First-principles data

1. interfacial Si dangling bond (O₂Si back-bonds) at the Si(110)/SiO<sub>2</sub> interface, 1.4 Å into the amorphous SiO2 from interface 1, total charge 0, reaction: Si-Cl + H2O → Si-OH + HCl: HISS (remark: one path at one site in one model; a higher saddle may be missing; not checked against measurements) transition state (TS) energy with the non-interacting neutral passivated defect and H<sub>2</sub>O gas molecule as the reference 1.05 eV
2. As dangling-bond defect (two As–Ga back bonds, one As–Al) in the interfacial region of Al<sub>2</sub>O<sub>3</sub> on As-terminated GaAs(001), 1.0 Å into the GaAs from interface 2, the lower As-terminated (001) face of GaAs against Al2O3, total charge 0, reaction: As-H + H2O → As-OH + H2: DFT-HSE06 (remark: one path at one site in one model; more than one step, with one saddle converged; not checked against measurements) transition state (TS) energy with the non-interacting neutral passivated defect and H<sub>2</sub>O gas molecule as the reference 2.82 eV
3. •Si≡Si3 defect near the HfO<sub>2</sub>/Si(001) interface, 0.7 Å into the Si from interface 2, the lower (001) face of Si against HfO2, total charge 0, reaction: Si-Cl + H2O → Si-OH + HCl: r2SCAN+rVV10 (remark: one path at one site in one model; an end point may not be fully relaxed; more than one step, with one saddle converged; not checked against measurements) transition state (TS) energy with the non-interacting neutral passivated defect and H<sub>2</sub>O gas molecule as the reference 1.04 eV
4. near-interface Ga dangling bond with three N back-bonds at SiO<sub>2</sub> on both polar faces of GaN, 0.7 Å into the GaN from interface 1, the Ga face, (0001), of GaN against SiO2, total charge 0, reaction: among the atoms of Ga-F + H2O, a step that breaks Ga-F, Ga-O and Ga-O and forms Ga-O, Ga-O and Ga-F: RPBE (remark: one path at one site in one model; a more direct path may be much lower; not checked against measurements) transition state (TS) energy with the non-interacting neutral passivated defect and H<sub>2</sub>O gas molecule as the reference 0.97 eV